First-principles data

Ni-substituted (112)[1-10] STGB (Mo site) of C11b MoSi2, solute concentration per unit boundary area: 1.22 nm⁻² by RPBE (remark: not checked against measurements) => segregation energy from the same sort of site in bulk MoSi2 (negative if bound) (most stable site) -0.56 eV